{"formula": "Ca2Ir2ZnSi", "sg": "P4mm", "xc": "PET-MAD-S 1.6 (machine-learned potential)", "bulk elastic modulus [GPa]": 48}
{"formula": "LiHfRhSi", "sg": "F-43m", "xc": "PBEsol", "bulk elastic modulus [GPa]": 161}
{"formula": "Fe2Co2Al", "sg": "R-3m", "xc": "PET-OMat-S (machine-learned potential)", "bulk elastic modulus [GPa]": 166}
{"formula": "Pt2Si2S3O3", "sg": "Cm", "xc": "rVV10", "bulk elastic modulus [GPa]": 37}
{"formula": "NaLi2BiCl6", "sg": "R3", "xc": "PBEsol", "bulk elastic modulus [GPa]": 23}
{"formula": "Ba6NaCd2In3", "sg": "Immm", "xc": "PET-MAD-S 1.6 (machine-learned potential)", "bulk elastic modulus [GPa]": 23}
{"formula": "Ag2In2SnSb", "sg": "P-4m2", "xc": "PBEsol", "bulk elastic modulus [GPa]": 64}
{"formula": "Sr2SiGeO6", "sg": "P21", "xc": "r2SCAN", "bulk elastic modulus [GPa]": 62}
{"formula": "Ti2RuSi2", "sg": "P4/mbm", "xc": "PBEsol", "bulk elastic modulus [GPa]": 186}
{"formula": "Ti4PdInC2", "sg": "P-6m2", "xc": "PBEsol", "bulk elastic modulus [GPa]": 159}
{"formula": "Ra3Sr2CaSe3Te3", "sg": "Cm", "xc": "PET-MAD-S 1.6 (machine-learned potential)", "bulk elastic modulus [GPa]": 34}
{"formula": "TaNi6In", "sg": "P4/mmm", "xc": "PBEsol", "bulk elastic modulus [GPa]": 208}
{"formula": "Mg2Si2P3Bi", "sg": "C2", "xc": "PET-OMat-S (machine-learned potential)", "bulk elastic modulus [GPa]": 57}
{"formula": "ScIn3Ga2N6", "sg": "P3m1", "xc": "PBEsol", "bulk elastic modulus [GPa]": 150}
{"formula": "Cd5ZnSe2Te4", "sg": "P3m1", "xc": "PBEsol", "bulk elastic modulus [GPa]": 45}
{"formula": "FeSc3N", "sg": "Pm-3m", "xc": "PBEsol", "bulk elastic modulus [GPa]": 111}
{"formula": "Rb3SbF6", "sg": "R3", "xc": "PET-MAD-S 1.6 (machine-learned potential)", "bulk elastic modulus [GPa]": 26}
{"formula": "SnBi4S7", "sg": "P-3m1", "xc": "LDA", "bulk elastic modulus [GPa]": 50}
{"formula": "Sc3Y2GaN6", "sg": "P3m1", "xc": "PBEsol", "bulk elastic modulus [GPa]": 148}
{"formula": "CaO4Br2", "sg": "Ccce", "xc": "BLYP+D3(BJ)", "bulk elastic modulus [GPa]": 38}
{"formula": "NaCuS", "sg": "P63/mmc", "xc": "HSE06", "bulk elastic modulus [GPa]": 48}
{"formula": "TaNbRu2", "sg": "Imma", "xc": "PBEsol", "bulk elastic modulus [GPa]": 263}
{"formula": "Ru2GeSn", "sg": "P4/mmm", "xc": "PBEsol", "bulk elastic modulus [GPa]": 213}
{"formula": "Sn2Si3Ge3", "sg": "Cm", "xc": "HSE06", "bulk elastic modulus [GPa]": 72}